Crystal; Space group; Case; Method; Result
K3CuCd2O4; P21/c, No. 14; temperature: 300; Boltzmann equation in PET-MAD, on a structure that the potential relaxed and DFT didn't; "relative coherence contribution to the lattice thermal conductivity at 300 K (BTE, machine-learned potential) 29.54 %; four-phonon scattering rate normalized to the total rate for heat-carrying phonons at 300 K (BTE with MLP force constants) 14.3 %; MLIP-BTE mean free path Λ50 at 50% thermal conductivity accumulation at 300 K 6.8 nm; a-axis lattice thermal conductivity at 300 K (BTE, machine-learned potential) 1.02 W/mK; lattice contribution to the thermal conductivity along b at 300 K (Boltzmann transport, ML interatomic potential) 0.88 W/mK; c-axis phonon thermal conductivity κph at T = 300 K (Boltzmann transport equation, MLFF) 1.25 W/mK"
Nb19Ge5; Pmmm, No. 47; spin-orbit: if heavy; isotropic Eliashberg theory in r2SCAN; superconducting critical temperature Tc from the isotropic Eliashberg equations 21.2 K
BaLaTi2O5N(1 0 0); Pmc21, No. 26; -; DFT-r2SCAN; surface energy per unit area 0.93 J m⁻²
In2MoN4; Fd-3m, No. 227; -; HSE06 with spin-orbit coupling where it matters, averaged at 300 K, over all directions; average effective mass of holes with the HSE06 hybrid functional 0.69 m0
LiAl2O4H; P-3m1, No. 164; -; DFT-r2SCAN; magnetic moment 0.00 μB/atom
B2AsP; P-42c, No. 112; -; Boltzmann equation in r2SCAN; "ratio of κL in the most conductive direction to that in the least conductive at 300 K (Boltzmann transport, r²SCAN) 1.04; r2SCAN BTE phonon thermal conductivity κph in the direction of poorest heat conduction at 300 K 264.13 W/mK; average phonon linewidth-to-frequency ratio at 300 K from the Boltzmann transport equation with r2SCAN 0.12 %; r2SCAN direction-averaged lattice thermal conductivity κL at 300 K 271.0 W/mK"
CdZnAl4O8; F-43m, No. 216; wavelength: 213, thickness: 1000, diameter: 30, bias: 2, gap: HSE06, bands: semilocal; AMSET (on r2SCAN's bands); "μn (photodiode) 206.9 cm² V⁻¹ s⁻¹; μh (photodiode) 14.7 cm² V⁻¹ s⁻¹"
FeNi2Zn; P4/mmm, No. 123; -; phonons alone in PBEsol, with the spins held in order, at 300 K; "resistivity due to electron-phonon scattering at 300 K 4.38 micro-ohm cm; phonon-limited electron mean free path at 300 K 28.6 nm"